DFT results

compound; space group; theory; computed minimum direct band gap [eV]
ordered In0.875Al0.125N; #38; HSE06 hybrid DFT; 0.947